Within r²SCAN+SOC, holes in Mg3N2 (space group R-3c) is found to have a (S²σ/τ)_max at room temperature of 19 ×10¹⁰ W/(m K² s), a (S²σ/τ)_max at T = 600 K of 42 ×10¹⁰ W/(m K² s) and a (S²σ/τ)_max at T = 900 K of 53 ×10¹⁰ W/(m K² s).
MgZnZrO4 (space group Imma, no. 74) (at 300 K) was studied in DFT (r2SCAN), where its a-axis lattice thermal conductivity of a single 100 nm grain equals 5.5 W/(m K), its b-axis lattice thermal conductivity of a single 100 nm grain equals 7.1 W/(m K) and its κL along c in a single 100 nm grain equals 4.6 W/(m K).
Within PBEsol+SOC, NbW6Mo (space group P4/mmm, no. 123) is found to have a TCR at room temperature of 0.37 % per K, a 77 K resistivity of 0.80 μΩ-cm, a 8 nm wire resistivity at room temperature along the best of three axes of 21 μΩ-cm, a current-weighted electron mean free path at room temperature of 19 nm, a τ_Drude (300 K) of 19 fs and an electronic thermal conductivity from the Wiedemann–Franz law at room temperature of 110 W/(m K).
Within r²SCAN+SOC, stannite Cu2ZnSiS4 (space group I-42m) is found to have an electrical conductivity per relaxation time σ/τ of the undoped material at 900 K of 0.00028 ×10¹⁸ per Ω m s.
tetragonal lithium metaborate was studied in DFT (r2SCAN) (remark: signs depend on the cell's orientation), where its electronic contribution to the Pockels coefficient r63 equals -0.33 pm/V and its electronic contribution to the Pockels coefficient r41 equals -0.32 pm/V.
zinc-blende aluminium phosphide (space group F-43m, no. 216) was studied in DFT (r2SCAN), where its dω_max/dP equals 5.9 cm-1/GPa, its −∂ln ν/∂ln V for the topmost phonon mode equals 1.22, its lowest mode Grüneisen constant from 50 cm-1 upwards equals 1.22 and its K equals 90 GPa. In experiments on it, the bulk modulus is 95 GPa.
Within HSE06+SOC, valence-band holes in uklonskovite (NaMg(SO4)F·2H2O) (remark: The holes are so heavy that they may hop rather than move in bands, which the calculation assumes) is found to have a Seebeck coefficient α for a doping density of 1e+18/cm³ at 900 K of 828 μV K⁻¹, a Seebeck coefficient α for a doping density of 1e+19/cm³ at 900 K of 630 μV K⁻¹, a Seebeck coefficient α for a doping density of 1e+20/cm³ at 900 K of 431 μV K⁻¹ and a Seebeck coefficient α for a doping density of 1e+21/cm³ at 900 K of 232 μV K⁻¹.
Valence-band holes in BaAuScSe3 (space group P21/m, no. 11) was studied in HSE06+SOC, where its (S²σ/τ)_max at room temperature equals 4.4 ×10¹⁰ W/(m K² s), its (S²σ/τ)_max at T = 600 K equals 11 ×10¹⁰ W/(m K² s) and its (S²σ/τ)_max at T = 900 K equals 15 ×10¹⁰ W/(m K² s).
Negative charge carriers (e⁻) in BaGa2(P2O7)2 (space group P-1, no. 2) was studied in HSE06+SOC, where its Seebeck coefficient α for a doping density of 1e+18/cm³ at 900 K equals -552 μV K⁻¹, its Seebeck coefficient α for a doping density of 1e+19/cm³ at 900 K equals -356 μV K⁻¹ and its Seebeck coefficient α for a doping density of 1e+20/cm³ at 900 K equals -171 μV K⁻¹.
MnCoSb (space group Fm-3m, no. 225) was studied in DFT (r2SCAN), where its average self-force constant of Mn equals 114 N/m, its average self-force constant of Co equals 169 N/m and its average self-force constant of Sb equals 160 N/m.
Within DFT (r2SCAN), CdBeSe2 (space group Pmc21, no. 26) (at 300 K) is found to have a lattice component of thermal conductivity (κl) of 8.2 W/(m K), an isotopically pure lattice thermal conductivity of 8.5 W/(m K), a lattice thermal conductivity at a grain size of 100 nm of 3.8 W/(m K), a thermal diffusivity of the lattice of 5.0 mm²/s, a ρc_v of 1.66 MJ/(m³ K) and a heat-capacity-weighted anharmonic linewidth (% of frequency) of 1.1.
TaFeRuGa (space group F-43m, no. 216) (at 300 K) was studied in DFT (r2SCAN), where its phonon frequency below which 50% of the heat is carried for a grain size of 100 nm equals 118 cm^-1 and its phonon frequency below which 90% of the heat is carried for a grain size of 100 nm equals 221 cm^-1.
Within DFT (r2SCAN), Pr3Ni4Ge4 (space group Immm, no. 71) is found to have a Tc for a Coulomb pseudopotential of 0.10 with 4f moments neglected of 2.3 K and a Tc for a Coulomb pseudopotential of 0.16 with 4f moments neglected of 0.85 K.
α-pentatantalum trisilicide was studied in DFT (r2SCAN), where its largest phonon frequency in the Brillouin zone equals 491 cm^-1, its phonon band center equals 231 cm^-1, its Debye temperature from the first moment of the phonon density of states equals 443 K, its largest phonon band gap equals 103 cm^-1, its ZPVE equals 43.0 meV per atom and its cv at 298 K equals 0.178 J g⁻¹ K⁻¹.
Ag3VSe2S2 (space group Cmm2, no. 35) was studied in r²SCAN+rVV10 and r²SCAN, where its maximum e33 over all directions equals 0.10 C/m², its largest longitudinal piezoelectric charge coefficient equals 9.9 pC/N, its maximum shear piezoelectric response d_shear equals 18.4 pC/N, its absolute hydrostatic piezoelectric constant dh equals 1.1 pC/N, its largest longitudinal open-circuit electric field per unit uniaxial stress equals 174 mV m/N and its maximum thickness-mode electromechanical coupling coefficient k_t² equals 0.5 %.
La2WO6 (space group P212121, no. 19) was studied in DFT (r2SCAN), where its largest phonon frequency in the Brillouin zone equals 819 cm^-1, its highest long-wavelength LO phonon frequency ωLO equals 819 cm^-1, its phonon band center equals 326 cm^-1, its Debye temperature from the first moment of the phonon density of states equals 626 K, its largest phonon band gap equals 69 cm^-1 and its ZPVE equals 60.6 meV per atom.